First-principles data

Within transition-state theory on HSE06-D3(BJ)//r2SCAN+rVV10, the reaction Hf(NMe2)4 → HfC8H24N4(H)* (in which the surface's O-H bond parts, with what it took from the surface in brackets; Hf(NMe2)4 = tetrakis(dimethylamido)hafnium) at a full inhibitor layer of 1-hexyne (bound by BuCCH + OH* → C6H9* + H2O; 5.0 per nm²), less one molecule per cell, on a-HfO2 slab with 6.7 surface OH per nm² (at a gas pressure of 10 Pa, in a 1.19 nm² simulation cell) (remark: not checked against measurements; from a constrained structure, not a true saddle; one patch of a glass that a learned potential made; the top may be a constrained point on the way into the layer; with estimated vibrations) is found to have an Arrhenius activation energy for reaction from the adsorbed state (250 °C) of 0.55 eV, a lg(k/s⁻¹) for the reaction starting from the adsorbed state, 250 °C of 2.2, a log10 of the back-reaction rate constant in s⁻¹ at 250 °C of 9.5 and a log10 of the forward rate per site in s⁻¹ at 250 °C, ignoring the reverse reaction of -5.8.